First-principles data

cubic Ba2CoO6U (space group Fm-3m, #225); MACE-MPA-0 (machine-learned potential); bulk modulus: 98 GPa
hexagonal LiPd2Zr (space group P6_3/mmc, #194); r2SCAN; bulk modulus: 120 GPa
monoclinic Al5As2P3 (space group C2, #5); MACE-MPA-0+D3(BJ) (machine-learned potential); bulk modulus: 98 GPa
orthorhombic Ba5Mg (space group Cmmm, #65); PBEsol; bulk modulus: 11 GPa
rhombohedral Ag2CaLi2Sb2 (space group R-3m, #166); PET-OMAD-S (machine-learned potential); bulk modulus: 47 GPa
tetragonal NiPt12Re3 (space group P4/mmm, #123); PET-OMat-S (machine-learned potential); bulk modulus: 248 GPa
orthorhombic AgBa4CuSi6 (space group Fmm2, #42); r2SCAN; bulk modulus: 57 GPa
tetragonal AgPd2Sn (space group P4/mmm, #123); PET-OMat-S (machine-learned potential); bulk modulus: 122 GPa
tetragonal BaO9Ta7 (space group P4/mmm, #123); PBEsol; bulk modulus: 236 GPa
monoclinic La2NaS4Tl (space group P2/m, #10); PET-OMat-S (machine-learned potential); bulk modulus: 39 GPa
cubic Hf3Sn (space group Pm-3n, #223), using the Nb3Sn cell parameters; r2SCAN; bulk modulus: 200 GPa
orthorhombic Ag2BiIn4SbSe4 (space group C222, #21); PET-MAD-S 1.6+D3(BJ) (machine-learned potential); bulk modulus: 47 GPa
trigonal Mg3S6Se2Zn5 (space group P3m1, #156); PET-MAD-S 1.6 (machine-learned potential); bulk modulus: 64 GPa
tetragonal Na2O4SbTl (space group I-42m, #121); SevenNet-l3i5 (machine-learned potential) (remark: doubtful: the cell is unstable against strain in DFT); bulk modulus: 33 GPa
cubic IrSb (space group Fm-3m, #225); PBEsol; bulk modulus: 167 GPa
orthorhombic Ge3IrNi5 (space group Amm2, #38); r2SCAN; bulk modulus: 206 GPa
rhombohedral Al3BN6Sc2 (space group R3, #146); PET-OMat-S (machine-learned potential); bulk modulus: 179 GPa
tetragonal Al4Mn2Sc (space group I4/mmm, #139); PBEsol; bulk modulus: 116 GPa
rhombohedral InLa2Te (space group R-3m, #166); PBEsol; bulk modulus: 52 GPa
tetragonal Fe5GaSi2 (space group I4/mmm, #139); LDA; bulk modulus: 270 GPa
tetragonal InNiPd2 (space group P4/mmm, #123); WC; bulk modulus: 172 GPa
tetragonal BaLa5Te8 (space group I-4, #82); SevenNet-0 (machine-learned potential); bulk modulus: 43 GPa
monoclinic AlAu8Zn2 (space group C2/m, #12); r2SCAN; bulk modulus: 116 GPa
trigonal AuSbSn (space group P3m1, #156); r2SCAN; bulk modulus: 56 GPa
BaSnCl4 (space group P4/mmm); PBEsol; bulk modulus: 39 GPa
tetragonal Li2MgSiTe4 (space group I-4, #82), using the Li2MgGeTe4 cell parameters; PET-OMat-S (machine-learned potential); bulk modulus: 23 GPa
tetragonal O2Rb5RhTe (space group P4/mmm, #123); BEEF-vdW; bulk modulus: 18 GPa
tetragonal Al3CoPt2 (space group P4/mmm, #123); PBEsol; bulk modulus: 202 GPa
NaAlTe2 (space group P-3m1); LDA; bulk modulus: 41 GPa
monoclinic InN4Sc2Y (space group Cm, #8); PBEsol; bulk modulus: 187 GPa
γ-F6Na2U; PBEsol; bulk modulus: 47 GPa
Sr3PbO4 (space group Pm-3m), on the lattice of Sr3CaO4; r2SCAN; bulk modulus: 120 GPa